Q: What does MACE-MPA-0 (machine-learned potential) give for LaTiBN [P4/nmm]?
A: The arithmetic mean of the Voigt and Reuss shear moduli is 51.46 GPa, the VRH-averaged elastic modulus E is 136.8 GPa, the elastic stiffness constant C11 is 197.0 GPa, the elastic stiffness constant C12 is 132.9 GPa, the elastic stiffness constant C13 is 93.52 GPa and the elastic stiffness constant C33 is 180.2 GPa.